Computed values

r2SCAN run on VCrGeC (P-3m1) finished: maximum magnetic moment on an individual atom = 2.00 Bohr magnetons, μ_0M_s = 0.00 T, magnitude of the spin polarisation of the Fermi-level density of states = 0.00 %, ferromagnetic stabilization energy relative to the lowest competing magnetic order = -71 meV per magnetic atom
r2SCAN+U run on Ca7Ni12TiO32 (Cm, #8) (remark: the magnetic order is undecided) finished: maximum magnetic moment on an individual atom = 0.96 Bohr magnetons, μ_0M_s = 0.04 T, ferromagnetic stabilization energy relative to the lowest competing magnetic order = 0.0 meV per magnetic atom
r2SCAN0 run on Hf7MoO16 (Fm-3m) finished: maximum magnetic moment on an individual atom = 1.29 Bohr magnetons, μ_0M_s = 0.00 T, ferromagnetic stabilization energy relative to the lowest competing magnetic order = -2 meV per magnetic atom
PBE0 run on Ba4CaCrSi8B4O28 (Fmm2, #42) (remark: the magnetic order is undecided) finished: maximum magnetic moment on an individual atom = 3.12 Bohr magnetons, μ_0M_s = 0.08 T
r2SCAN+rVV10 run on Ag8Sn3VTe4S8 (Fmm2) finished: maximum magnetic moment on an individual atom = 1.00 Bohr magnetons, μ_0M_s = 0.00 T, ferromagnetic stabilization energy relative to the lowest competing magnetic order = -10 meV per magnetic atom
r2SCAN+rVV10 run on Y6Co2In (Immm) finished: maximum magnetic moment on an individual atom = 1.19 Bohr magnetons, μ_0M_s = 0.02 T, magnitude of the spin polarisation of the Fermi-level density of states = 3 %, ferromagnetic stabilization energy relative to the lowest competing magnetic order = 4 meV per magnetic atom
r2SCAN run on BaMnB2O5 (P21/c, #14) finished: maximum magnetic moment on an individual atom = 4.07 Bohr magnetons, μ_0M_s = 0.00 T, ferromagnetic stabilization energy relative to the lowest competing magnetic order = -35 meV per magnetic atom
r2SCAN run on Mn2C (Pnnm, #58) finished: maximum magnetic moment on an individual atom = 2.55 Bohr magnetons, μ_0M_s = 1.95 T, magnitude of the spin polarisation of the Fermi-level density of states = 13 %, ferromagnetic stabilization energy relative to the lowest competing magnetic order = 75 meV per magnetic atom